{"compound": "Re-doped 2H-WSe2 (P63/mmc) with 3.12% of W sites substituted (5.0×10²⁰ cm⁻³)", "system": "bulk vdW solid, neutral dopant array, undoped-host lattice parameters from r2SCAN+rVV10, site point group mm2, SOC off", "method": "LAK on r2SCAN+rVV10 geometries", "remark": "not checked against measurements; another form is close in energy, and other methods may prefer it; other states lie between the host-like edges", "calculated change in Eg with doping (host-like valence edge to host-like conduction edge) [eV]": 0.027}